Simulation summary

| Compound | Space group | System | Method | Remark | Result |
|---|---|---|---|---|---|
| Hf2SnS4Se2 | P3m1 | As substituting for S (site 4 of 4), 1 in 16 | r2SCAN+D3(BJ) | doubtful: the moment doesn't fit the electron count, so bands are partly filled on this k-mesh | net spin moment of the cell 0.750 μB; largest spin moment on one atom 0.240 μB |
| K2MgSnTe4 (potassium magnesium tin telluride) | #121 | neutral K vacancy, 32-atom simulation cell | LDA | doubtful | net spin moment of the cell 0.001 μB; largest spin moment on one atom 0.000 μB |
| WSTe | - | neutral W-on-Te antisite in a sheet, 48-atom simulation cell | PBEsol | - | net spin moment of the cell 2 μB; largest spin moment on one atom 0.912 μB |
| rock-salt SnTe | #225 | Rh dopant on a Sn site, 1 out of 16 | Hartree-Fock | doubtful | net spin moment of the cell 1 μB |
| CsSiP2O7F | #4 | Ga dopant on a Si site, 1 out of 4 | r2SCAN | - | net spin moment of the cell 1 μB; largest spin moment on one atom 0.097 μB |
| FeSO4 | Pnma | Li substituting for Fe, 1 in 8 | r2SCAN | - | net spin moment of the cell 29 μB; largest spin moment on one atom 3.650 μB |
| SrThBr6 (strontium thorium bromide) | - | S dopant on a Br site (next to 2 Th) in a sheet, 1 out of 24 | r2SCAN | - | net spin moment of the cell 1 μB; largest spin moment on one atom 0.691 μB |
| Ba2ZrGeO6 | #225 | Ga dopant on a Ge site, 1 out of 4 | TM | doubtful | net spin moment of the cell 0.319 μB; largest spin moment on one atom 0.025 μB |